PtIrCu2 (No. 225) | DFT (LDA) | DOS within ~0.2 eV of E_F 1.694 states/eV per atom | average Fermi velocity 2.425 10⁵ m/s
BaSrMg (No. 74), lattice fixed to that of BaCaMg | DFT-HSE06 | DOS within ~0.2 eV of E_F 1.126 states/eV per atom
Hf2Zn3Ga (No. 25) | vdW-DF3-opt2 | DOS within ~0.2 eV of E_F 0.465 states/eV per atom
LaSc2AlN4 (No. 47), lattice fixed to that of YSc2AlN4 | r2SCAN+SOC | DOS within ~0.2 eV of E_F 0.103 states/eV per atom
Sr5Al (No. 155) | HSE12 (remark: doubtful: the average over energy may be far from the value at the Fermi level itself, and can even change the other way) | DOS within ~0.2 eV of E_F 0.924 states/eV per atom
Ti2CuAg3 (No. 187) | DFT-r2SCAN | DOS within ~0.2 eV of E_F 0.697 states/eV per atom
Cu3Al2 (No. 139) | DFT-r2SCAN | DOS within ~0.2 eV of E_F 0.220 states/eV per atom | direction-averaged Drude plasma frequency 7.328 eV | ħω_p,ab 7.529 eV | c-axis unscreened plasma energy 6.908 eV | (ρλ)_avg over directions 10.31 10⁻¹⁶ Ω m² | basal-plane ρλ 9.720 10⁻¹⁶ Ω m²
CuAu (No. 51) | DFT-PBEsol | DOS within ~0.2 eV of E_F 0.272 states/eV per atom | average Fermi velocity 10.52 10⁵ m/s
B2 NiAl (Pm-3m), +4.5% shear strain between [110] and [001] | DFT-PBEsol | DOS within ~0.2 eV of E_F 0.411 states/eV per atom | average Fermi velocity 7.096 10⁵ m/s | energy difference ΔE with respect to the unstrained lattice 9.974 meV atom⁻¹ | shear stress τ 5.981 GPa
Ta3Mn (No. 65), lattice fixed to that of W3Mn | r2SCAN+rVV10 | DOS within ~0.2 eV of E_F 0.762 states/eV per atom | average Fermi velocity 4.796 10⁵ m/s
Ni2PtAl3 (Cmmm) | DFT-PBEsol | DOS within ~0.2 eV of E_F 0.390 states/eV per atom
C2Si3 (No. 12) | DFT (LDA) | DOS within ~0.2 eV of E_F 0.114 states/eV per atom
CaLaNi2As2 (P-3m1) | DFT-r2SCAN | DOS within ~0.2 eV of E_F 0.377 states/eV per atom | direction-averaged Drude plasma frequency 3.334 eV | ħω_p,ab 4.065 eV | c-axis unscreened plasma energy 0.540 eV | (ρλ)_avg over directions 25.11 10⁻¹⁶ Ω m² | basal-plane ρλ 16.87 10⁻¹⁶ Ω m²
Ge2Sn (No. 44) | TASK | DOS within ~0.2 eV of E_F 0.004 states/eV per atom
MgTiGa2 (P4/mmm) | DFT (LDA) | DOS within ~0.2 eV of E_F 0.359 states/eV per atom | average Fermi velocity 5.399 10⁵ m/s
tetragonal yttrium disilicide, +0.5% isotropic strain within the (001) plane | DFT-HSE06 | DOS within ~0.2 eV of E_F 0.293 states/eV per atom | energy difference ΔE with respect to the unstrained lattice 0.665 meV atom⁻¹ | average of the two in-plane principal stresses (tension taken as positive) 0.740 GPa
LaPdP (No. 194) | DFT-r2SCAN | DOS within ~0.2 eV of E_F 0.238 states/eV per atom
Mo4Cu (No. 87) | DFT-PBEsol (remark: doubtful: the average over energy may be far from the value at the Fermi level itself, and can even change the other way) | DOS within ~0.2 eV of E_F 0.860 states/eV per atom
TiPtSSe3 (No. 156) | r2SCAN+rVV10+SOC | DOS within ~0.2 eV of E_F 0.164 states/eV per atom
Ba2Zn2SiPb (No. 187), strained +2.25% in shear between [1-100] and [11-20] | N12 | DOS within ~0.2 eV of E_F 0.414 states/eV per atom | energy difference ΔE with respect to the unstrained lattice 1.103 meV atom⁻¹ | shear stress τ 0.550 GPa
Y3Cu2Ag (No. 123), lattice fixed to that of Y3Au2Ag | HISS+SOC | DOS within ~0.2 eV of E_F 0.526 states/eV per atom
PtIr2Cu3 (No. 187), +1.5% isotropic strain within the (0001) plane | rev-vdW-DF2 | DOS within ~0.2 eV of E_F 1.189 states/eV per atom | energy difference ΔE with respect to the unstrained lattice 8.624 meV atom⁻¹ | average of the two in-plane principal stresses (tension taken as positive) 6.394 GPa
ScPtPd2 (No. 123), at 5 GPa | AM05 | DOS within ~0.2 eV of E_F 0.743 states/eV per atom | average Fermi velocity 3.635 10⁵ m/s
AuAg (No. 187) | DFT-PBEsol | DOS within ~0.2 eV of E_F 0.295 states/eV per atom | average Fermi velocity 12.43 10⁵ m/s | isotropic shear modulus μ (Hill approximation) 34.37 GPa | Young's modulus (Voigt–Reuss–Hill average) 95.55 GPa | elastic constant C11 195.1 GPa | elastic constant C12 136.6 GPa
Gd3ScO (No. 221), -1.2% isotropic strain within the (001) plane | HISS (remark: not the ground state) | DOS within ~0.2 eV of E_F 0.384 states/eV per atom | spin polarization near E_F 34.62 % | maximum site-projected spin moment 7.286 μ_B | energy difference ΔE with respect to the unstrained lattice 2.399 meV atom⁻¹ | average of the two in-plane principal stresses (tension taken as positive) -1.325 GPa
YScAu2Ga2 (P-3m1), on the lattice of YScCu2Ga2 | DFT (LDA) | DOS within ~0.2 eV of E_F 0.378 states/eV per atom
LaMoN2 (P4/mmm) | DFT-HSE06 | DOS within ~0.2 eV of E_F 0.273 states/eV per atom | average Fermi velocity 8.056 10⁵ m/s
GeSe2 (germanium diselenide) (No. 21) | DFT (LDA) | DOS within ~0.2 eV of E_F 0.202 states/eV per atom | average Fermi velocity 2.401 10⁵ m/s
eta-AuSn4 (No. 68), +0.8% isotropic strain within the (010) plane | DFT-HSE06 | DOS within ~0.2 eV of E_F 0.394 states/eV per atom | energy difference ΔE with respect to the unstrained lattice 0.459 meV atom⁻¹ | average of the two in-plane principal stresses (tension taken as positive) 0.573 GPa
TaVPt6 (Cmmm), +0.8% biaxial strain in the (001) plane | DFT-PBEsol | DOS within ~0.2 eV of E_F 0.620 states/eV per atom | spin polarization near E_F 18.35 % | maximum site-projected spin moment 0.715 μ_B | energy difference ΔE with respect to the unstrained lattice 3.190 meV atom⁻¹ | average of the two in-plane principal stresses (tension taken as positive) 4.192 GPa
VAl (No. 65) | rSCAN | DOS within ~0.2 eV of E_F 0.559 states/eV per atom | average Fermi velocity 3.921 10⁵ m/s
ZrGe (Cmcm) | DFT-HSE06 | DOS within ~0.2 eV of E_F 0.273 states/eV per atom | average Fermi velocity 5.046 10⁵ m/s